DFT results

[HSE] zincblende InSb (space group F-43m), H_{Sb} (remark: this charge state isn't settled): shortest H–In bond length, q = +2 = 1.76 Å, magnitude of the H displacement from its lattice site for defect charge +2 = 0.92 Å, shortest H–In bond length, q = 0 = 1.77 Å, magnitude of the H displacement from its lattice site for defect charge 0 = 1.07 Å